Relaxed structures from a DFT study of these cases:
- a Ge vacancy with added 2 H near the interface of pseudomorphic Si0.5Ge0.5 on Si(001)
- a Ge vacancy near the interface of pseudomorphic Si0.5Ge0.5 on Si(001)

They can include metastable forms and reference structures, such as a clean host or a free molecule. Learned potentials proposed many of the starting structures, and made any amorphous part.

A periodic cell (Ge59H2Si180), relaxed in r2SCAN:
241
Lattice="12.174 0 0 0 12.174 0 0 0 33.1968" pbc="T T T"
Ge 7.895 0.604 0.706
Si 11.576 1.828 0.688
Si 3.031 3.031 0.741
Si 6.662 4.274 0.688
Ge 10.332 5.482 0.684
Ge 1.82 6.681 0.731
Si 5.451 7.971 0.705
Ge 9.1 9.173 0.721
Ge 0.612 10.321 0.713
Si 4.253 11.579 0.739
Ge 0.005 0.031 2.124
Si 3.634 1.217 2.122
Ge 7.232 2.46 2.125
Ge 10.977 3.637 2.113
Si 2.396 4.824 2.123
Ge 6.057 6.116 2.07
Ge 9.767 7.327 2.146
Si 1.207 8.508 2.137
Si 4.87 9.769 2.112
Si 8.456 10.973 2.146
Si 1.841 0.631 3.523
Si 5.421 1.802 3.531
Ge 9.106 3.056 3.534
Si 0.605 4.271 3.532
Ge 4.207 5.483 3.512
Ge 7.879 6.744 3.542
Si 11.615 7.896 3.535
Ge 3.03 9.162 3.523
Si 6.65 10.38 3.53
Ge 10.295 11.573 3.52
Si 6.036 0.015 4.927
Si 12.172 6.078 4.901
Si 3.612 7.311 4.907
Si 7.258 8.58 4.909
Ge 10.969 9.722 4.92
Si 2.44 11.025 4.915
Ge 9.696 1.226 5.004
Ge 1.195 2.441 4.954
Ge 4.833 3.626 4.957
Ge 8.471 4.885 4.977
Si 7.816 0.632 6.336
Ge 1.814 6.668 6.33
Ge 5.434 7.92 6.286
Ge 9.095 9.115 6.332
Ge 0.621 10.453 6.343
Si 4.213 11.627 6.315
Si 11.545 1.836 6.386
Si 3.002 3.068 6.379
Si 6.656 4.232 6.362
Ge 10.367 5.493 6.358
Si 7.224 2.424 7.727
Si 10.956 3.642 7.742
Ge 6.038 6.07 7.743
Ge 1.185 8.555 7.727
Ge 4.816 9.788 7.701
Ge 8.518 11.011 7.738
Si 12.148 0.068 7.807
Ge 3.574 1.245 7.8
Si 2.425 4.853 7.77
Si 9.692 7.301 7.757
Ge 9.093 3.014 9.086
Si 7.877 6.714 9.099
Ge 6.665 10.368 9.143
Si 5.439 1.873 9.153
Ge 0.587 4.244 9.19
Si 4.215 5.454 9.158
Ge 11.509 7.951 9.157
Ge 3.003 9.177 9.186
Si 10.351 11.578 9.155
Si 1.715 0.689 9.255
Si 4.786 3.643 10.544
Ge 8.458 4.891 10.475
Si 0.025 6.135 10.524
Si 2.358 11.025 10.546
Ge 6.049 0.049 10.558
Ge 9.703 1.2 10.587
Ge 3.638 7.281 10.582
Ge 7.293 8.505 10.559
Si 10.89 9.78 10.554
Si 1.078 2.475 10.741
Ge 10.323 5.575 11.832
Ge 6.645 4.21 11.945
Ge 0.55 10.399 11.942
Si 7.875 0.584 11.971
Si 2.997 3.058 11.975
Si 1.799 6.661 11.966
Si 5.48 7.884 11.964
Si 9.111 9.187 11.952
Ge 4.179 11.604 11.954
Ge 11.327 1.93 12.245
H 10.69 4.353 12.66
Si 7.357 2.399 13.335
Ge 9.7 7.35 13.349
Ge 1.212 8.514 13.34
Ge 4.881 9.728 13.332
Si 8.555 10.979 13.348
Si 12.119 0.008 13.415
Si 3.642 1.267 13.352
Si 2.442 4.875 13.367
Ge 6.07 6.075 13.398
H 11.679 3.92 14.148
Si 9.3 2.913 14.532
Ge 1.829 0.613 14.745
Ge 5.506 1.821 14.758
Si 4.236 5.454 14.788
Si 7.943 6.623 14.763
Ge 11.558 7.922 14.797
Ge 3.07 9.073 14.791
Ge 6.744 10.351 14.758
Si 10.361 11.496 14.777
Si 0.737 4.304 14.865
Si 8.669 4.756 15.993
Ge 9.759 1.197 16.12
Ge 1.276 2.45 16.224
Si 4.908 3.663 16.156
Ge 0.068 6.098 16.236
Si 3.683 7.25 16.193
Ge 7.346 8.458 16.173
Si 10.958 9.741 16.196
Ge 2.457 10.947 16.195
Si 6.106 12.162 16.175
Si 6.801 4.232 17.438
Si 7.917 0.588 17.539
Si 10.351 5.427 17.519
Si 11.578 1.816 17.562
Si 3.136 3.042 17.58
Si 1.897 6.712 17.607
Si 5.492 7.876 17.553
Si 9.17 9.11 17.568
Si 0.602 10.339 17.566
Si 4.312 11.557 17.565
Si 3.702 1.205 18.929
Si 7.334 2.432 18.879
Si 10.971 3.636 18.915
Si 2.483 4.858 18.933
Si 6.156 6.04 18.865
Si 9.764 7.264 18.896
Si 1.245 8.53 18.936
Si 4.899 9.716 18.911
Si 8.542 10.943 18.908
Si 0.013 12.168 18.919
Si 1.852 0.601 20.27
Si 5.522 1.824 20.276
Si 9.145 3.03 20.27
Si 0.634 4.248 20.268
Si 4.325 5.457 20.262
Si 7.941 6.678 20.265
Si 11.586 7.883 20.268
Si 3.074 9.134 20.285
Si 6.72 10.331 20.274
Si 10.362 11.555 20.277
Si 9.751 1.206 21.637
Si 1.237 2.424 21.633
Si 4.902 3.641 21.643
Si 8.541 4.856 21.634
Si 0.026 6.069 21.637
Si 3.693 7.29 21.621
Si 7.328 8.504 21.631
Si 10.971 9.718 21.625
Si 2.458 10.956 21.642
Si 6.116 12.164 21.633
Si 7.932 0.597 23.003
Si 11.58 1.818 22.993
Si 3.062 3.038 22.993
Si 6.72 4.254 23.005
Si 10.368 5.466 22.995
Si 1.858 6.684 22.985
Si 5.502 7.906 22.996
Si 9.149 9.117 22.996
Si 0.623 10.337 22.989
Si 4.284 11.567 22.997
Si 1.235 8.512 24.348
Si 3.667 1.215 24.358
Si 7.32 2.425 24.363
Si 10.971 3.642 24.359
Si 2.451 4.862 24.356
Si 6.103 6.081 24.363
Si 9.755 7.292 24.358
Si 4.886 9.735 24.353
Si 8.536 10.943 24.36
Si 0.009 12.163 24.354
Si 1.835 0.607 25.713
Si 5.489 1.824 25.721
Si 9.144 3.036 25.723
Si 0.621 4.26 25.718
Si 4.273 5.473 25.72
Si 7.928 6.689 25.723
Si 11.58 7.908 25.716
Si 3.055 9.128 25.712
Si 6.706 10.341 25.719
Si 10.358 11.559 25.721
Si 9.747 1.21 27.086
Si 1.224 2.434 27.078
Si 4.878 3.648 27.083
Si 8.529 4.861 27.085
Si 0.007 6.085 27.083
Si 3.655 7.301 27.076
Si 7.311 8.515 27.082
Si 10.964 9.733 27.082
Si 2.441 10.955 27.073
Si 6.092 12.168 27.079
Si 7.912 0.607 28.443
Si 11.573 1.827 28.443
Si 3.048 3.045 28.442
Si 6.7 4.256 28.448
Si 10.352 5.477 28.446
Si 1.83 6.701 28.444
Si 5.478 7.906 28.436
Si 9.131 9.131 28.445
Si 0.616 10.352 28.437
Si 4.262 11.565 28.438
Si 0.01 0.002 29.804
Si 3.649 1.217 29.802
Si 7.298 2.427 29.812
Si 10.959 3.65 29.808
Si 2.438 4.874 29.804
Si 6.079 6.082 29.804
Si 9.729 7.302 29.806
Si 1.217 8.531 29.803
Si 4.866 9.734 29.792
Si 8.518 10.959 29.807
Si 1.832 0.609 31.176
Si 5.461 1.83 31.174
Si 9.127 3.041 31.166
Si 0.616 4.259 31.164
Si 4.256 5.483 31.178
Si 7.895 6.699 31.168
Si 11.556 7.923 31.155
Si 3.045 9.136 31.165
Si 6.68 10.351 31.16
Si 10.351 11.577 31.157
Si 9.757 1.224 32.529
Si 1.227 2.438 32.54
Si 4.839 3.652 32.547
Si 8.478 4.859 32.516
Si 12.171 6.096 32.497
Si 3.659 7.322 32.532
Si 7.269 8.526 32.525
Si 10.943 9.751 32.51
Si 2.462 10.961 32.537
Si 6.047 12.166 32.524

A periodic cell (Ge59H2Si180, charge -1, net moment 1 μB), relaxed in r2SCAN:
241
Lattice="12.174 0 0 0 12.174 0 0 0 33.1968" pbc="T T T"
Ge 7.913 0.594 0.706
Si 11.593 1.815 0.691
Si 3.049 3.022 0.744
Si 6.678 4.264 0.683
Ge 10.349 5.468 0.682
Ge 1.838 6.668 0.73
Si 5.471 7.963 0.702
Ge 9.123 9.158 0.715
Ge 0.633 10.308 0.718
Si 4.272 11.571 0.74
Ge 0.031 0.019 2.128
Si 3.661 1.208 2.125
Ge 7.259 2.454 2.121
Ge 11.003 3.626 2.115
Si 2.422 4.816 2.127
Ge 6.081 6.106 2.065
Ge 9.793 7.314 2.143
Si 1.239 8.493 2.141
Si 4.902 9.762 2.11
Si 8.491 10.958 2.138
Si 1.872 0.612 3.527
Si 5.455 1.793 3.53
Ge 9.135 3.04 3.536
Si 0.635 4.255 3.534
Ge 4.24 5.474 3.515
Ge 7.907 6.721 3.538
Si 11.645 7.874 3.531
Ge 3.072 9.142 3.526
Si 6.695 10.358 3.522
Ge 10.325 11.55 3.524
Si 6.101 -0.001 4.906
Si 0.035 6.061 4.904
Si 3.669 7.301 4.925
Si 7.294 8.553 4.906
Ge 11.002 9.692 4.92
Si 2.479 11 4.913
Ge 9.736 1.209 5.003
Ge 1.236 2.425 4.955
Ge 4.876 3.62 4.957
Ge 8.512 4.87 4.98
Si 7.864 0.619 6.344
Ge 1.859 6.658 6.324
Ge 5.501 7.888 6.32
Ge 9.129 9.069 6.33
Ge 0.659 10.407 6.341
Si 4.289 11.59 6.275
Si 11.587 1.814 6.385
Si 3.05 3.056 6.375
Si 6.701 4.218 6.37
Ge 10.409 5.471 6.365
Ge 3.689 1.208 7.734
Si 7.289 2.422 7.739
Si 11.008 3.62 7.744
Ge 4.868 9.776 7.706
Ge 8.555 10.97 7.716
Si 0.02 0.028 7.782
Si 2.476 4.85 7.76
Ge 6.132 6.039 7.796
Si 9.734 7.269 7.78
Ge 1.21 8.515 7.753
Si 1.853 0.607 9.135
Ge 9.146 3.04 9.114
Si 10.386 11.519 9.124
Si 5.502 1.867 9.152
Ge 0.641 4.256 9.173
Si 4.267 5.443 9.157
Si 7.985 6.643 9.192
Ge 11.543 7.877 9.202
Ge 3.05 9.153 9.179
Ge 6.716 10.357 9.158
Ge 9.743 1.15 10.513
Si 1.311 2.401 10.527
Si 4.865 3.647 10.546
Si 2.411 10.997 10.536
Ge 6.123 0.06 10.578
Si 0.006 6.06 10.615
Ge 3.686 7.272 10.577
Ge 7.341 8.485 10.57
Si 10.925 9.74 10.553
Ge 8.692 4.872 10.659
Ge 11.646 1.738 11.867
Ge 6.719 4.236 11.944
Si 1.84 6.649 11.936
Ge 0.588 10.366 11.937
Ge 4.222 11.61 11.948
Si 7.955 0.618 12.005
Si 3.061 3.064 11.952
Si 5.511 7.885 11.967
Si 9.145 9.162 11.969
Ge 10.607 5.27 12.242
H 11.235 3.023 12.593
Si 3.638 1.267 13.345
Si 2.393 4.859 13.348
Ge 9.729 7.288 13.332
Ge 1.209 8.477 13.331
Ge 4.885 9.728 13.332
Si 8.562 10.971 13.349
Si 7.334 2.426 13.369
Ge 6.062 6.073 13.409
Si 12.153 12.161 13.38
H 10.272 3.419 14.177
Si 0.435 4.338 14.545
Ge 1.806 0.656 14.735
Ge 5.474 1.839 14.763
Si 4.189 5.457 14.766
Si 7.921 6.674 14.771
Ge 11.519 7.975 14.803
Ge 3.048 9.094 14.777
Ge 6.728 10.386 14.762
Si 10.342 11.578 14.753
Si 9.02 3.041 14.873
Ge 1.12 2.572 16.067
Ge 12.168 6.06 16.135
Si 6.064 0.008 16.185
Ge 9.682 1.196 16.197
Si 4.832 3.68 16.158
Si 8.471 4.887 16.19
Si 3.636 7.258 16.175
Ge 7.307 8.495 16.176
Si 10.934 9.81 16.181
Ge 2.421 10.975 16.18
Si 11.544 1.853 17.542
Si 3.005 3.07 17.507
Si 6.646 4.284 17.54
Si 10.314 5.471 17.538
Si 5.438 7.9 17.548
Si 7.854 0.586 17.582
Si 1.817 6.701 17.55
Si 9.141 9.152 17.558
Si 0.569 10.373 17.561
Si 4.263 11.581 17.56
Si 12.157 0.032 18.909
Si 3.624 1.247 18.887
Si 7.27 2.45 18.903
Si 10.924 3.66 18.912
Si 2.421 4.876 18.906
Si 6.058 6.094 18.923
Si 9.736 7.308 18.901
Si 1.196 8.532 18.901
Si 4.848 9.738 18.907
Si 8.493 10.95 18.933
Si 1.813 0.625 20.267
Si 5.447 1.843 20.265
Si 9.101 3.05 20.27
Si 0.588 4.268 20.263
Si 4.237 5.484 20.282
Si 7.901 6.706 20.264
Si 11.554 7.915 20.271
Si 3.019 9.142 20.268
Si 6.67 10.337 20.283
Si 10.33 11.583 20.27
Si 6.064 0.008 21.624
Si 9.716 1.227 21.635
Si 1.201 2.447 21.631
Si 4.852 3.661 21.641
Si 8.505 4.88 21.631
Si 12.163 6.091 21.633
Si 3.631 7.316 21.633
Si 7.289 8.519 21.642
Si 10.943 9.749 21.625
Si 2.419 10.97 21.63
Si 7.892 0.612 22.991
Si 11.549 1.834 22.992
Si 3.025 3.051 22.997
Si 6.683 4.268 22.996
Si 10.335 5.483 22.992
Si 1.811 6.703 22.998
Si 5.461 7.913 22.997
Si 9.12 9.136 22.993
Si 0.593 10.357 22.991
Si 4.245 11.573 22.993
Si 12.159 0.008 24.354
Si 3.639 1.224 24.356
Si 7.293 2.439 24.355
Si 10.945 3.659 24.357
Si 2.423 4.877 24.36
Si 6.074 6.09 24.361
Si 9.73 7.309 24.356
Si 1.203 8.531 24.355
Si 4.858 9.745 24.353
Si 8.508 10.961 24.355
Si 1.814 0.616 25.716
Si 5.468 1.829 25.716
Si 9.122 3.045 25.718
Si 0.598 4.269 25.72
Si 4.251 5.479 25.722
Si 7.905 6.697 25.718
Si 11.555 7.919 25.72
Si 3.033 9.135 25.714
Si 6.685 10.348 25.716
Si 10.335 11.57 25.718
Si 6.079 0.002 27.076
Si 9.733 1.221 27.084
Si 1.212 2.443 27.08
Si 4.865 3.652 27.082
Si 8.516 4.87 27.081
Si 12.167 6.094 27.084
Si 3.642 7.308 27.076
Si 7.297 8.523 27.079
Si 10.947 9.745 27.082
Si 2.428 10.963 27.074
Si 7.904 0.609 28.441
Si 11.565 1.829 28.443
Si 3.04 3.047 28.442
Si 6.692 4.257 28.445
Si 10.342 5.478 28.444
Si 1.822 6.702 28.444
Si 5.47 7.908 28.436
Si 9.121 9.134 28.444
Si 0.607 10.355 28.437
Si 4.254 11.567 28.437
Si 0.01 0.005 29.805
Si 3.649 1.218 29.802
Si 7.298 2.429 29.81
Si 10.959 3.652 29.807
Si 2.438 4.876 29.804
Si 6.079 6.083 29.801
Si 9.729 7.304 29.804
Si 1.217 8.533 29.802
Si 4.867 9.736 29.791
Si 8.518 10.962 29.807
Si 1.837 0.605 31.178
Si 5.466 1.826 31.173
Si 9.132 3.035 31.164
Si 0.62 4.254 31.164
Si 4.261 5.479 31.177
Si 7.9 6.695 31.165
Si 11.562 7.917 31.153
Si 3.05 9.133 31.164
Si 6.684 10.348 31.159
Si 10.357 11.571 31.157
Si 9.77 1.22 32.529
Si 1.239 2.434 32.542
Si 4.85 3.647 32.545
Si 8.49 4.854 32.513
Si 0.01 6.09 32.497
Si 3.672 7.318 32.531
Si 7.283 8.523 32.521
Si 10.961 9.745 32.508
Si 2.476 10.957 32.539
Si 6.06 12.164 32.524

A periodic cell (Ge59H2Si180, charge -2), relaxed in r2SCAN:
241
Lattice="12.174 0 0 0 12.174 0 0 0 33.1968" pbc="T T T"
Ge 7.91 0.6 0.702
Si 11.59 1.822 0.687
Si 3.045 3.028 0.739
Si 6.674 4.269 0.68
Ge 10.346 5.475 0.678
Ge 1.834 6.675 0.726
Si 5.467 7.968 0.697
Ge 9.119 9.165 0.711
Ge 0.626 10.316 0.71
Si 4.269 11.576 0.735
Ge 0.026 0.025 2.124
Si 3.655 1.213 2.119
Ge 7.253 2.459 2.12
Ge 10.997 3.632 2.112
Si 2.417 4.821 2.123
Ge 6.075 6.111 2.063
Ge 9.787 7.319 2.14
Si 1.228 8.502 2.132
Si 4.895 9.766 2.105
Si 8.485 10.964 2.134
Si 1.867 0.619 3.523
Si 5.446 1.798 3.526
Ge 9.128 3.047 3.536
Si 0.628 4.263 3.531
Ge 4.232 5.481 3.511
Ge 7.9 6.728 3.536
Si 11.638 7.881 3.527
Ge 3.058 9.153 3.515
Si 6.687 10.364 3.516
Ge 10.32 11.558 3.52
Si 6.089 0.002 4.901
Si 0.027 6.068 4.901
Si 3.649 7.313 4.911
Si 7.285 8.561 4.901
Ge 10.995 9.7 4.916
Si 2.47 11.008 4.912
Ge 9.728 1.215 5.002
Ge 1.226 2.432 4.952
Ge 4.865 3.625 4.955
Ge 8.503 4.878 4.98
Si 7.851 0.624 6.338
Ge 1.849 6.666 6.322
Ge 5.477 7.904 6.301
Ge 9.121 9.077 6.324
Ge 0.652 10.414 6.34
Si 4.279 11.596 6.276
Si 11.578 1.821 6.384
Si 3.038 3.064 6.375
Si 6.688 4.227 6.366
Ge 10.401 5.48 6.365
Ge 3.676 1.215 7.736
Si 7.278 2.426 7.731
Si 10.997 3.626 7.744
Ge 4.856 9.781 7.709
Ge 8.545 10.976 7.712
Si 0.013 0.036 7.782
Si 2.46 4.856 7.762
Ge 6.099 6.059 7.772
Si 9.723 7.282 7.777
Ge 1.195 8.519 7.754
Si 1.843 0.616 9.141
Si 5.492 1.876 9.15
Ge 9.129 3.051 9.105
Si 10.377 11.526 9.121
Ge 0.624 4.266 9.18
Si 4.252 5.449 9.155
Si 7.944 6.665 9.153
Ge 11.534 7.872 9.211
Ge 3.037 9.15 9.184
Ge 6.707 10.364 9.158
Ge 9.741 1.162 10.506
Si 1.298 2.411 10.536
Si 4.851 3.653 10.548
Si 2.403 11.002 10.537
Ge 6.117 0.07 10.575
Ge 8.658 4.916 10.604
Si 12.135 6.052 10.636
Ge 3.66 7.265 10.59
Ge 7.33 8.491 10.566
Si 10.917 9.746 10.553
Ge 11.63 1.758 11.879
Ge 6.716 4.251 11.924
Ge 0.583 10.373 11.943
Ge 4.218 11.615 11.948
Si 7.955 0.628 11.998
Si 3.052 3.078 11.959
Si 1.813 6.625 11.953
Si 5.5 7.884 11.965
Si 9.139 9.162 11.971
Ge 10.534 5.205 12.219
H 11.183 3.075 12.544
Si 3.641 1.276 13.342
Ge 9.739 7.273 13.304
Ge 1.207 8.475 13.33
Ge 4.885 9.732 13.33
Si 8.564 10.979 13.342
Si 12.157 0.004 13.384
Si 7.355 2.447 13.355
Si 2.374 4.846 13.387
Ge 6.069 6.077 13.409
H 10.37 3.435 14.252
Si 0.389 4.25 14.535
Ge 1.814 0.669 14.744
Ge 5.492 1.849 14.749
Si 4.194 5.456 14.756
Si 7.938 6.678 14.76
Ge 11.524 7.943 14.797
Ge 3.052 9.09 14.775
Ge 6.734 10.388 14.756
Si 10.348 11.576 14.752
Si 9.054 3.054 14.852
Ge 1.168 2.585 16.098
Ge 0.025 6.018 16.114
Si 6.076 0.016 16.176
Ge 9.696 1.206 16.189
Si 4.847 3.684 16.156
Si 8.489 4.889 16.181
Si 3.646 7.253 16.173
Ge 7.317 8.495 16.168
Si 10.945 9.794 16.167
Ge 2.43 10.977 16.173
Si 11.566 1.852 17.537
Si 3.042 3.055 17.528
Si 6.664 4.287 17.531
Si 10.336 5.471 17.526
Si 1.819 6.701 17.541
Si 5.449 7.9 17.542
Si 7.869 0.589 17.575
Si 9.152 9.15 17.55
Si 0.577 10.37 17.553
Si 4.275 11.583 17.554
Si 12.167 0.03 18.903
Si 3.653 1.241 18.902
Si 7.283 2.452 18.897
Si 10.935 3.659 18.903
Si 2.438 4.878 18.901
Si 6.072 6.095 18.917
Si 9.749 7.305 18.891
Si 1.211 8.531 18.895
Si 4.861 9.739 18.899
Si 8.505 10.95 18.926
Si 1.825 0.624 20.262
Si 5.471 1.837 20.273
Si 9.113 3.051 20.265
Si 0.601 4.268 20.254
Si 4.248 5.487 20.277
Si 7.915 6.707 20.258
Si 11.566 7.916 20.263
Si 3.031 9.146 20.265
Si 6.682 10.338 20.277
Si 10.342 11.582 20.266
Si 6.084 0.005 21.629
Si 9.726 1.227 21.63
Si 1.21 2.447 21.624
Si 4.863 3.662 21.636
Si 8.515 4.88 21.625
Si -0.001 6.091 21.625
Si 3.643 7.318 21.629
Si 7.299 8.519 21.635
Si 10.952 9.747 21.621
Si 2.431 10.973 21.627
Si 7.908 0.609 22.994
Si 11.558 1.836 22.986
Si 3.034 3.052 22.99
Si 6.691 4.271 22.991
Si 10.345 5.484 22.986
Si 1.82 6.705 22.991
Si 5.471 7.916 22.994
Si 9.129 9.136 22.988
Si 0.603 10.358 22.985
Si 4.256 11.576 22.989
Si 12.167 0.009 24.349
Si 4.866 9.748 24.349
Si 3.646 1.228 24.352
Si 7.301 2.441 24.35
Si 10.953 3.661 24.352
Si 2.431 4.879 24.353
Si 6.082 6.092 24.358
Si 9.737 7.31 24.35
Si 1.21 8.532 24.35
Si 8.52 10.96 24.355
Si 1.82 0.619 25.711
Si 5.475 1.833 25.711
Si 9.127 3.048 25.713
Si 0.605 4.271 25.714
Si 4.256 5.482 25.717
Si 7.912 6.7 25.715
Si 11.561 7.922 25.715
Si 3.039 9.139 25.709
Si 6.691 10.351 25.712
Si 10.345 11.571 25.716
Si 6.083 0.005 27.071
Si 9.738 1.223 27.078
Si 1.216 2.446 27.075
Si 4.87 3.656 27.076
Si 8.52 4.872 27.078
Si 12.171 6.097 27.078
Si 3.646 7.311 27.071
Si 7.302 8.526 27.075
Si 10.953 9.747 27.081
Si 2.432 10.966 27.069
Si 7.907 0.613 28.435
Si 11.567 1.833 28.438
Si 3.044 3.05 28.437
Si 6.695 4.261 28.441
Si 10.346 5.482 28.44
Si 1.824 6.706 28.439
Si 5.474 7.912 28.431
Si 9.124 9.137 28.441
Si 0.611 10.358 28.434
Si 4.257 11.571 28.432
Si 0.011 0.009 29.8
Si 3.65 1.222 29.797
Si 7.299 2.433 29.805
Si 10.96 3.656 29.803
Si 2.439 4.879 29.799
Si 6.08 6.087 29.798
Si 9.73 7.308 29.799
Si 1.219 8.537 29.799
Si 4.868 9.74 29.787
Si 8.517 10.967 29.802
Si 11.561 7.922 31.149
Si 1.837 0.61 31.174
Si 5.466 1.831 31.168
Si 9.131 3.041 31.16
Si 0.62 4.259 31.159
Si 4.26 5.484 31.173
Si 7.899 6.7 31.161
Si 3.05 9.138 31.16
Si 6.684 10.353 31.154
Si 10.355 11.578 31.151
Si 9.768 1.225 32.525
Si 1.237 2.439 32.538
Si 4.848 3.651 32.541
Si 8.487 4.859 32.509
Si 0.008 6.095 32.492
Si 3.67 7.322 32.527
Si 7.28 8.527 32.517
Si 10.956 9.751 32.501
Si 2.473 10.962 32.534
Si 6.058 12.168 32.519
